Calculated properties

HSE06 run on Co₄Hf₃V [No. 229] finished: energy of mixing from CoV and CoHf in the Pm-3m structure = 13.29 meV/atom, Poisson's ratio (Hill average) = 0.234, longitudinal speed of sound in a polycrystal = 4.830 km/s, transverse speed of sound in a polycrystal = 2.846 km/s, elastic Debye temperature = 376.8 K